{"formula": "Cu", "sg": "Fm-3m", "case": "adsorbed atomic H on the (100) surface, unreconstructed, with the step along [011], on the vicinal (9 -1 1) surface with terraces 11.4 Å wide, one H per 7.6 Å of step, with H at the step, bonded to 2 Cu of the step's edge and 2 Cu of the terrace", "xc": "r2SCAN+rVV10 on rescaled PBEsol geometries", "remark": "not checked against measurements", "energy relative to the most stable terrace site [eV]": 0.07}
{"formula": "Ag", "sg": "Fm-3m", "case": "adsorbed atomic S on the (111) surface, unreconstructed, with the B step (close-packed, with a triangular microfacet), on the vicinal (332) surface with terraces 13.2 Å wide, one S per 8.6 Å of step, with S at the step, bonded to 1 Ag of the step's foot, 2 Ag of the step's edge and 2 Ag of the terrace", "xc": "RPBE on rescaled PBEsol geometries", "remark": "not checked against measurements", "energy relative to the most stable terrace site [eV]": -0.09}
{"formula": "hexagonal Ru", "sg": "P63/mmc", "case": "adsorbed C* on the (0001) facet, close-packed type A step with a fourfold microfacet, unreconstructed (01-19) vicinal slab, step types alternating between A and B, terraces of mean width 10.5 Å, 8.1 Å of step length per C atom, step-bound C forming bonds to Ru atoms, 2 at the step's upper edge and 2 at its foot", "xc": "r2SCAN+rVV10 on rescaled PBEsol geometries", "remark": "not checked against measurements", "energy relative to the most stable terrace site [eV]": -0.07}
{"formula": "Rh", "sg": "Fm-3m", "case": "adsorbed atomic O on the (111) surface, unreconstructed, with the B step (close-packed, with a triangular microfacet), on the vicinal (332) surface with terraces 12.3 Å wide, one O per 8.0 Å of step, with O at the step, in an fcc hollow, bonded to 2 Rh of the step's edge and 1 Rh of the terrace", "xc": "RPBE on rescaled PBEsol geometries", "remark": "not checked against measurements", "energy relative to the most stable terrace site [eV]": -0.16}
{"formula": "cubic Ni", "sg": "Fm-3m", "case": "adsorbed O* on the (111) facet, unreconstructed vicinal (557) surface with A-type steps (close-packed, square microfacet), terrace width 12.0 Å, one O per 7.3 Å of step length, O in the hcp hollow site at the terrace center, bound to 3 terrace Ni atoms", "xc": "DFT-PBEsol", "remark": "not checked against measurements", "energy relative to the most stable terrace site [eV]": 0.13}